DFT results

| compound | symmetry | case | method | remark | result |
|---|---|---|---|---|---|
| Al2Ir2Fe2TiZr | No. 115 | neutral antisite Ir on the Al sublattice (site 1 of 2), 32-atom cell, from the pure elements | r²SCAN | doubtful | defect formation energy 2.2 eV |
| Zn2TlRbSb2 | No. 164 | (11-20) face, 6.8 Å film | DFT-LDA | - | E_vac − E_CBM 3.5 eV |
| PtCs2F4BrCl | No. 107 | - | N12 | - | electron band mass 0.93 m_0 |
| Hg3STe2 | No. 44 | (010) face, 13.4 Å film | GGA-PBEsol | - | calculated smallest direct gap 0.146 eV |